Computed values

Task: estimate the r²SCAN result for Nb2WTiO8 (Pm, No. 6) (ε_biax = +1.6% in the (001) plane).
Answer: first-shell Ti bond distance (max.) 2.019 Å and strain perpendicular to the (001) plane -2.054 %

Q: What does r²SCAN give for ThTi2O6 (C2/c) (+1% uniaxial strain along [010])?
A: The first-shell Ti bond distance (max.) is 2.029 Å and the mean lateral strain ε_lat is -0.332 %.

Task: estimate the PBE result for HfNbTi2Si4 (Pmm2, No. 25) (under 3 GPa pressure).
Answer: first-shell Ti bond distance (max.) 2.986 Å and volumetric strain -2.274 %

Q: What does PBEsol give for CrTi2HfN4 (Pmmm, No. 47) (ε_biax = +1% in the (001) plane)?
A: The first-shell Ti bond distance (max.) is 2.187 Å and the strain perpendicular to the (001) plane is -0.601 %.

Task: estimate the PBEsol result for Ti2HfCN2 (Imm2) (+1% uniaxial strain along [100]).
Answer: first-shell Ti bond distance (max.) 2.218 Å and mean lateral strain ε_lat -0.225 %

Task: estimate the PBE result for NbWTi2O8 (Imm2, No. 44).
Answer: first-shell Ti bond distance (max.) 2.055 Å

Task: estimate the PBE result for ZrTiSi2 (Pmn21, No. 31) (+1.5% uniaxial deformation along [100]).
Answer: first-shell Ti bond distance (max.) 2.771 Å and mean lateral strain ε_lat -0.426 %

Q: What does rev-vdW-DF2 give for WTiMo2Te8 (Pmm2, No. 25) (-0.75% uniaxial deformation along [100])?
A: The first-shell Ti bond distance (max.) is 2.794 Å and the mean lateral strain ε_lat is 0.225 %.

Q: What does r²SCAN give for HfTi2VSi4 (Pmm2) (at 2 GPa)?
A: The first-shell Ti bond distance (max.) is 3.261 Å and the volumetric strain is -1.498 %.

Task: estimate the PBEsol result for TiIrO4 (Cmmm, No. 65) (+1% uniaxial deformation along [001]).
Answer: first-shell Ti bond distance (max.) 1.973 Å and mean lateral strain ε_lat -0.337 %

Q: What does PBEsol give for TiTa2Al9 (Fmmm) (+1% biaxial strain in the (001) plane)?
A: The first-shell Ti bond distance (max.) is 2.883 Å and the strain perpendicular to the (001) plane is -0.249 %.

Q: What does PBEsol give for Hf2TiNb2N5 (Immm, No. 71)?
A: The first-shell Ti bond distance (max.) is 2.198 Å.

Q: What does PBE give for BaSrZrTiO6 (Pmmm, No. 47) (under 4 GPa pressure)?
A: The first-shell Ti bond distance (max.) is 2.043 Å and the volumetric strain is -2.384 %.

Task: estimate the r2SCAN+D3(BJ) result for TiPt3SSe7 (Pm) (+2.4% uniaxial strain along [010]).
Answer: first-shell Ti bond distance (max.) 2.719 Å and mean lateral strain ε_lat -1.021 %

Q: What does r²SCAN give for Sr3ZrHfTiO9 (Amm2, No. 38) (ε_biax = -1.5% in the (100) plane)?
A: The first-shell Ti bond distance (max.) is 2.050 Å and the strain perpendicular to the (100) plane is 0.860 %.

Task: estimate the PBE result for LiAlTi2O6 (Pmm2, No. 25) (under 9 GPa pressure).
Answer: first-shell Ti bond distance (max.) 1.892 Å and volumetric strain -21.69 %

Q: What does PBEsol give for Ti3VO8 (C2/m, No. 12) (ε_biax = +0.75% in the (100) plane)?
A: The first-shell Ti bond distance (max.) is 1.983 Å and the strain perpendicular to the (100) plane is -0.967 %.

Task: estimate the PBE result for Ti3Co2NiSi3 (Amm2, No. 38) (ε_biax = +0.75% in the (001) plane).
Answer: first-shell Ti bond distance (max.) 3.144 Å and strain perpendicular to the (001) plane -0.564 %

Q: What does PBE give for Y2HfTiO7 (Cm, No. 8) (ε_biax = -3% in the (010) plane)?
A: The first-shell Ti bond distance (max.) is 1.918 Å and the strain perpendicular to the (010) plane is 4.058 %.

Q: What does PBEsol give for TiO2 (Pnma, No. 62) (ε_biax = -1.5% in the (001) plane)?
A: The first-shell Ti bond distance (max.) is 1.995 Å.

Task: estimate the PBE result for Ti2TaNbSi2Ge2 (Pmm2, No. 25) (ε_biax = -1% in the (010) plane).
Answer: first-shell Ti bond distance (max.) 3.068 Å and strain perpendicular to the (010) plane 0.718 %

Task: estimate the PBE result for HfTiS4 (Cmmm, No. 65).
Answer: first-shell Ti bond distance (max.) 2.517 Å

Q: What does PBE give for Bi2TiFeO6 (Amm2) (-3% biaxial strain in the (001) plane)?
A: The first-shell Ti bond distance (max.) is 1.881 Å and the strain perpendicular to the (001) plane is 4.750 %.

Q: What does PBEsol give for TiSiGe (C2/m, No. 12) (ε_biax = +1.2% in the (001) plane)?
A: The first-shell Ti bond distance (max.) is 2.950 Å and the strain perpendicular to the (001) plane is -0.669 %.